First-principles data

| compound | symmetry | case | functional | result |
|---|---|---|---|---|
| Y₃AlN₄ | Pm3̄m | - | PBEsol | density 5.481 g/cm³; mean distance to the nearest neighbour 2.366 Å; lattice constant a 4.732 Å; mean distance from the Y site to its 6 nearest neighbours 2.366 Å |
| InAuO | Cmme | - | PBEsol | density 9.210 g/cm³; mean distance to the nearest neighbour 2.119 Å; lattice constant a 6.199 Å; lattice constant c 4.494 Å |
| NbMn₂Al | Fm3̄m | +0.5% biaxial strain in the (001) plane | PBE | density 7.036 g/cm³; mean distance to the nearest neighbour 2.602 Å; shortest distance from Nb to its first shell of neighbours 2.602 Å; longest distance from Nb to its first shell of neighbours 2.602 Å; strain normal to the (001) plane -0.468 % |
| Mg₄ReN₄ | P4̄3m | +3% biaxial strain in the (001) plane | PBEsol | density 4.835 g/cm³; mean distance to the nearest neighbour 2.089 Å; shortest distance from Mg to its first shell of neighbours 2.140 Å; longest distance from Mg to its first shell of neighbours 2.481 Å; strain normal to the (001) plane -1.757 % |